Simulation summary

Within HSE06, an iron dopant on a hafnium site (Fe_Hf) in monoclinic HfO₂ (spin magnetic moments of 5 and 4 μB in charge states -1 and -2, respectively) (remark: such energies were too low in their lab check) is found to have an Eem for electron capture at q = -1 (vertical, if radiative) of 1.22 eV and a vertical photoionization energy for electron emission from charge state -2 of 3.10 eV.
Pd on Si's site in beta-Si3N4 [P63/m] (net spin 3 μB at charge -1 and 2 μB at charge -2) was studied in HSE06 (remark: the spin is unsure; such energies were too low in their lab check), where its Eem for electron capture at q = -1 (vertical, if radiative) equals 2.42 eV, its vertical photoionization energy for electron emission from charge state -2 equals 3.82 eV, its vertical emission energy for radiative hole capture at charge state -2 equals 1.95 eV and its E_abs for hole photoemission to the valence band from q = -1 (vertical) equals 3.35 eV.